Calculated properties

Compound & System & Theory & Remark & Shortest bond length Si-N [Å] & Longest bond length Si-N [Å] & Bond length Si-N (to the adsorbate) [Å] \\
\hline
β-Si$_3$N$_4$ (0001) covered by 6.0 F and 6.0 NH per square nanometre & surface Si atom (bonded to 3 N, and to N of the adsorbate; 1.2 Å below the adsorbate-free surface's top heavy atom) beside reacted Zr(NMe2)4 (split into C6H18FN3Zr (with F from the slab, with no bond to the surface) and C2H6N (on Si)), coverage 0.67 × 10¹⁴ cm⁻² & r²SCAN+rVV10 & other products may be lower & 1.70 & 1.76 & 1.71 \\